Calculated properties

[r2SCAN ΔSCF on HSE06 geometries] Si4O5N2/Si(001) stack, Si atom (bonded to 1 O at 1.64 Å and 3 Si at 2.31 to 2.36 Å; bonded to the added O; 2.1 Å into the Si from the interface) at interstitial O (charge 0; 0.9 Å into the Si from the interface) in a stack (remark: atoms' shifts narrowly missed their lab check; one small model of the interface; the frozen core made Si's shifts 12% too large in test molecules): core-level Si 2p binding-energy shift (relative to the same atom without the defect) = 0.76 eV